Simulation summary

Task: estimate the revTPSS result for SrCa$_3$S$_4$ in P4/mmm.
Answer: directionally averaged hole effective mass (harmonic mean) 0.510 m0

Task: estimate the HISS result for In$_3$PAsSb in P3m1 (remark: doubtful: the gap is so narrow that the bands may be inverted).
Answer: directionally averaged hole effective mass (harmonic mean) 0.129 m0

Q: What does r²SCAN give for K$_2$MgZn$_2$Se$_4$ in C2/m (remark: doubtful)?
A: The directionally averaged hole effective mass (harmonic mean) is 1.026 m0.

Task: estimate the LDA result for ScAs$_3$Se$_4$Te$_2$ in Cm (remark: doubtful: the gap is so narrow that the bands may be inverted).
Answer: directionally averaged hole effective mass (harmonic mean) 0.328 m0

Q: What does BEEF-vdW give for Ba2P2O7 in C2/m (remark: doubtful)?
A: The directionally averaged hole effective mass (harmonic mean) is 3.163 m0.

Q: What does LDA give for Sn$_2$ZrS$_4$Se$_2$ in P3m1?
A: The directionally averaged hole effective mass (harmonic mean) is 0.294 m0.

Q: What does TASK give for Rb$_2$MnCl$_5$Br in I4mm (remark: doubtful)?
A: The directionally averaged hole effective mass (harmonic mean) is 1.469 m0.

Q: What does r2SCAN+D3(BJ) give for In3ScO6 in R-3?
A: The directionally averaged hole effective mass (harmonic mean) is 2.139 m0.

Task: estimate the TASK result for Sc$_5$AlN$_6$ in Pmmm.
Answer: directionally averaged hole effective mass (harmonic mean) 0.368 m0

Task: estimate the r²SCAN result for Na$_3$Ba$_2$CaP$_2$As in Amm2.
Answer: directionally averaged hole effective mass (harmonic mean) 0.412 m0

Task: estimate the PBEsol+U result for MgCdPbZnSe$_4$ in I$\bar{4}$.
Answer: directionally averaged hole effective mass (harmonic mean) 0.598 m0 and alloy formation enthalpy from the I$\bar{4}$2m parent compounds Mg$_2$PbZnSe$_4$ and Cd$_2$PbZnSe$_4$ 0.735 meV per atom

Q: What does r²SCAN give for NaCaLaBr$_6$ in P3 (remark: doubtful)?
A: The directionally averaged hole effective mass (harmonic mean) is 2.581 m0.

Task: estimate the r²SCAN result for ZnIn$_3$PSe$_4$ in P1.
Answer: directionally averaged hole effective mass (harmonic mean) 0.336 m0 and highest zone-center phonon frequency of the computed cell 329.7 1/cm

Q: What does r2SCAN+D3(BJ) give for La$_2$InGaO$_6$ in R$\bar{3}$ (remark: doubtful)?
A: The directionally averaged hole effective mass (harmonic mean) is 1.498 m0.

Q: What does EV93 give for YZrTaO$_6$ in P4$_2$nm?
A: The directionally averaged hole effective mass (harmonic mean) is 2.497 m0.

Q: What does r2SCAN+D3(BJ) give for Sr$_2$GaO$_3$H in I4mm?
A: The directionally averaged hole effective mass (harmonic mean) is 1.330 m0.

Task: estimate the r2SCAN+rVV10 result for CaPbCdO$_2$Cl$_2$ in Cm (remark: doubtful).
Answer: directionally averaged hole effective mass (harmonic mean) 1.047 m0

Task: estimate the r²SCAN result for LiSbSe$_2$ in R$\bar{3}$m.
Answer: directionally averaged hole effective mass (harmonic mean) 0.727 m0

Task: estimate the r2SCAN+D3(BJ)-ATM result for MgHgZnS$_3$ in Imm2.
Answer: directionally averaged hole effective mass (harmonic mean) 0.472 m0

Task: estimate the optB88-vdW result for Al3BNP3 in Cm.
Answer: directionally averaged hole effective mass (harmonic mean) 0.360 m0

Task: estimate the PBEsol+D3 result for Al$_2$S$_2$Se in Imm2.
Answer: directionally averaged hole effective mass (harmonic mean) 0.796 m0

Q: What does PBEsol give for LaCuO$_2$ in P6$_3$/mmc (remark: doubtful: two programs disagree under PBEsol)?
A: The directionally averaged hole effective mass (harmonic mean) is 1.993 m0.

Q: What does TM give for HfFeIrAl in F$\bar{4}$3m?
A: The directionally averaged hole effective mass (harmonic mean) is 0.247 m0.

Task: estimate the PBEsol result for Ba$_3$Sr$_3$Te$_2$Se$_4$ in C2.
Answer: directionally averaged hole effective mass (harmonic mean) 0.415 m0, Hill-averaged shear modulus G$_H$ 22.88 GPa, aggregate Young's modulus Y (VRH) 57.35 GPa, Poisson's ratio (Hill) 0.254 and longitudinal wave speed c$_L$ in a polycrystal 3.735 km s⁻¹

Q: What does vdW-DF-cx give for Cd$_6$HgTe$_7$ in R3m?
A: The directionally averaged hole effective mass (harmonic mean) is 0.116 m0.

Q: What does r²SCAN give for Tl$_2$CaGeS$_4$ in I$\bar{4}$2m?
A: The directionally averaged hole effective mass (harmonic mean) is 0.642 m0.

Q: What does r²SCAN give for AgAlSTe in I2$_1$2$_1$2$_1$?
A: The directionally averaged hole effective mass (harmonic mean) is 0.538 m0.

Q: What does r2SCAN+rVV10 give for Pb$_4$Te$_2$Br$_3$Cl in Cm?
A: The directionally averaged hole effective mass (harmonic mean) is 0.757 m0, the highest zone-center phonon frequency of the computed cell is 154.8 1/cm and the alloy formation enthalpy from the R$\bar{3}$m parent compounds Pb$_2$TeBr$_2$ and Pb$_2$TeCl$_2$ is 1.402 meV per atom.

Q: What does r²SCAN give for B$_2$Al$_2$P$_3$As in P3m1?
A: The directionally averaged hole effective mass (harmonic mean) is 0.357 m0.

Q: What does r2SCAN+D3(BJ) give for HfSnS$_3$Se in Pm (remark: doubtful: the gap is so narrow that the bands may be inverted)?
A: The directionally averaged hole effective mass (harmonic mean) is 0.965 m0.

Q: What does optPBE-vdW give for KCdSbCl6 in P312 (remark: doubtful)?
A: The directionally averaged hole effective mass (harmonic mean) is 3.552 m0.

Task: estimate the PBEsol result for Au2Al2SSe3 in C2 (remark: doubtful).
Answer: directionally averaged hole effective mass (harmonic mean) 0.902 m0